Computed values

Calculations on Zr5Ti4Ir4 (I4/m) with MS1 (remark: doubtful: it includes the strain energy of another functional's geometry) yield a formation energy of -0.68 eV per atom.
Calculations on the (110) facet of Ta2NbRu3 (No. 123) (6.4 Å film) with PET-MAD-S 1.6 (machine-learned potential) yield a surface energy of 2.60 J/m².
Calculations on a chlorine dopant on an oxygen site in VOF2 (No. 14) (1 in 8) with r2SCAN0 yield a theoretical gap between filled and empty levels of 4.608 eV, a net spin moment of the cell of 9 μB and a largest spin moment on one atom of 1.605 μB.
Calculations on the (101) facet of Ni2AuSn (No. 139) (8.8 Å film) with HSE06 yield a density of states within about 0.2 eV of the Fermi level of 0.436 states/eV per atom.
Calculations on a neutral phosphorus vacancy defect (next to 1 Al and 3 Ga) in Ga5AlN4P2 (No. 146) (24-atom cell) with r²SCAN yield a theoretical widest gap near the Fermi level of 1.043 eV and a theoretical gap between filled and empty levels of 0.000 eV.
With PBEsol, we obtain for Mn4PSbAs2 (No. 8) a volume of 13.9 Å³ per atom.
With HSEsol, we obtain for the (10-10) surface of CaC6 (R-3m) (6.2 Å film) (remark: doubtful) a density of states within about 0.2 eV of the Fermi level of 0.171 states/eV per atom.
Calculations on a neutral zirconium-on-molybdenum antisite defect (site 1 of 3) in Zr2TiMo3N6 (No. 149) (36-atom cell, from the pure elements) with SevenNet-0 (machine-learned potential) yield a formation energy of -2.07 eV.